First-principles data

compound & space group & case & method & d(C–Re) at the defect [Å] \\
\hline
2H-MoS2 & P63/mmc & C on S's site next to Re on Mo's site, 2H polytype, at the measured lattice, charge 0, Cs symmetry & PBEsol & 2.013 \\